Calculated properties

With transition-state theory on r2SCAN+rVV10, we obtain for the reaction O-H* + HfCp(OMe)3 → O-Hf(C5H5)(OMe)2* + MeOH (HfCp(OMe)3 = (cyclopentadienyl)trimethoxohafnium) at a full inhibitor layer of bis(dimethylamino)dimethylsilane (bound by SiMe2(NMe2)2 + H* → SiC4H12N* + C2H7N; 2.1 per nm²) on amorphous SiO2 with 4.1 OH per nm² (1.45 nm² cell, gas at 10 Pa) (remark: not checked against measurements; one patch of a glass that a learned potential made; the slab has a lower form; with estimated vibrations) a log10 of the net rate per site in s⁻¹ at 150 °C, ignoring competing reactions of -4.8, a log10 of the net rate per site in s⁻¹ at 250 °C, ignoring competing reactions of -5.0 and a log10 of the net rate per site in s⁻¹ at 350 °C, ignoring competing reactions of -5.2.